DFT results

With transition-state theory on r2SCAN+rVV10 (no better than guessing on published processes), we obtain for the initial uptake of MoO2Cl2 after the inhibitor butylphosphonic acid (100 Pa; a layer with a one-molecule gap in each cell wherever it stays) on clean Mo(110) compared with amorphous Ta$_{2}$O$_{5}$ with an OH density of 4.7 nm⁻² (precursor pressure at the surface 10 Pa) (remark: this method missed its lab check on sticking probabilities; first steps on ideal surfaces, not a film's selectivity; one patch of a glass that a learned potential made; the slab has a lower form; this approach missed its lab check on selectivity) a log10 of the uptake rate on Mo(110) over that on Ta2O5 (250 °C) of 3.5.